Simulation summary

Calculations on an O atom (bonded to 2 Ga and 1 Zn; 2.90 Å from the defect) at an O vacancy holding one H (charge -1; as H on metal; the missing O was bonded to 1 In, 1 Ga and 1 Zn; nearest metals Ga at 2.1 Å, Zn at 2.3 Å, Zn at 3.1 Å, In at 3.4 Å and Zn at 3.5 Å) in amorphous In-Ga-Zn-O (In:Ga:Zn = 1:3:6) with HSE06 on r²SCAN geometries (remark: such values missed their lab check; a learned potential made the glass; it may ionize in a larger cell; metals trap two of the electrons, and in HSE06 such forms are almost never as stable as charge +1) yield a quadrupole coupling C_Q of ¹⁷O of 4.58 MHz.
With HSE06 on r²SCAN geometries, we obtain for an O atom (bonded to 3 In and 1 Zn; 2.73 Å from the defect) at an O vacancy holding two H (charge +2; as one H on metal and a hydroxyl; the missing O was bonded to 3 In and 1 Zn; nearest metals In at 2.1 Å, In at 2.1 Å, In at 2.6 Å, Zn at 2.7 Å and In at 3.6 Å) in amorphous In-Ga-Zn-O (In:Ga:Zn = 5:1:3) (remark: such values missed their lab check; a learned potential made the glass; includes a lasting rearrangement of the glass) a quadrupole coupling C_Q of ¹⁷O of 3.84 MHz.
With r²SCAN on r²SCAN+rVV10 geometries, we obtain for a surface Si atom (bonded to 3 Si and 4 Ti, and to C of the adsorbate; 0.1 Å above the adsorbate-free surface's top heavy atom; one of 2 alike) beside intact adsorbed thiophene on bare C54-TiSi2(001) (coverage 0.64 per nm²) (remark: the thin slab distorts; the surface is metastable, as it has a lower form) a Bader charge of Si (ground state) of 0.17 e and a Bader charge of Si (with the core hole, counting its charge) of -0.53 e.
Calculations on an O atom (bonded to 1 In, 1 Ga and 2 Zn; 3.65 Å from the defect) at interstitial H (charge +1; as a hydroxyl; nearest metals Ga at 2.5 Å, Ga at 2.6 Å, In at 2.6 Å, In at 2.7 Å and In at 2.7 Å) in a-InGaZnO₄ (cooling rate 3 K/ps) with r2SCAN (remark: such values missed their lab check; a learned potential made the glass) yield a quadrupole coupling C_Q of ¹⁷O of -2.49 MHz and a field-gradient asymmetry η of 0.71.
With HSE06, we obtain for the N dopant at the O site of amorphous In-Zn-O with cation ratio In:Zn = 1:1 (O site originally coordinated by Zn (1.95 Å) and two In (2.05 and 2.11 Å)) (remark: a learned potential made the glass; not checked against measurements, and a related check on crystals missed; the RPA puts such levels lower in energy; one site in one model) a transition level below conduction band (+1/-1) of 0.23 eV.
Calculations on CHCHCHC on I-precovered Rh(111) (3.0 I/nm²) (1.01 nm² surface supercell) with r²SCAN+rVV10//rev-vdW-DF2 (remark: the same calculation in rev-vdW-DF2 missed its lab check on clean surfaces; the slab's lower magnetic state isn't used) yield a formation energy (against CH4(g) and H2(g)) of 4.20 eV and a change in adsorption energy from the clean surface (positive if weaker) of 0.19 eV.
With RPBE//rev-vdW-DF2, we obtain for the reaction CH3CH(CH)OH* → CH3CH(C)OH* + H* on Co(0001) an activation barrier from the adsorbed reactant of 0.19 eV.
Calculations on an O atom (bonded to 1 Ga and 2 Zn; 3.52 Å from the defect) at an O vacancy holding one H (charge +1; as H on metal; the missing O was bonded to 4 Zn; nearest metals Zn at 1.8 Å, Zn at 1.9 Å, Zn at 1.9 Å, Zn at 2.7 Å and Ga at 3.8 Å) in amorphous Ga-Zn-O with Ga:Zn = 1:5 with r2SCAN (remark: not checked against measurements; a learned potential made the glass; without the cell's charged background, about 0.2 eV higher per unit of positive charge; with the core hole its sign may differ) yield an initial-state O 1s binding-energy shift (relative to its element's mean in the defect-free film) of -0.14 eV and an initial-state O 1s binding-energy shift (relative to the same atom without the defect) of 0.06 eV.